At the r²SCAN level, Au3InSb (Cmcm) shows a minimum Au–Sb interatomic distance of 2.67 Å and a minimum Au–In interatomic distance of 2.81 Å.
According to r²SCAN, HfCoIn (P-62m, no. 189) has a N(EF) with SOC of 0.69 per eV per atom.